Calculated properties

| formula | symmetry | system | functional | remark | smallest-magnitude principal component of the indium-115 hyperfine interaction [MHz] | principal ¹¹⁵In hyperfine coupling constant of intermediate magnitude [MHz] | largest-magnitude principal component of the indium-115 hyperfine interaction [MHz] |
|---|---|---|---|---|---|---|---|
| bixbyite In2O3 | Ia-3 | Si on In's site next to Zn on In's site, charge +1, spin 1/2, on the In site with 6 O at a mean 2.19 Å and the In site with 6 O at a mean 2.19 Å, about C1 symmetry, nucleus: In with 6 O at 2.10 to 2.29 Å, 2.2 Å from the atom with the most spin | HSE06 | a lower, rearranged state exists; the isotropic part lacks core polarization | -75.8 | -77.5 | -79.2 |
| rutile O2Sn | - | substitutional niobium impurity at the tin site neighboring a substitutional indium impurity at the tin site, charge +1, spin 1/2, about Cs symmetry, nucleus: In with 6 O at 2.09 to 2.28 Å, part of the defect, 2.28 Å from the atom with the most spin | HSE06 | the isotropic part lacks core polarization | -44.2 | -46.0 | -50.7 |